Simulation summary

- BuOH adsorbed on bare Cu(111), coverage 1.14 per nm², intact: r2SCAN+rVV10 shortest O_ads–Cu_surf bond distance 2.17 Å, largest Δd(C-O) on adsorption 0.021 Å, largest Δd(C-H) on adsorption 0.011 Å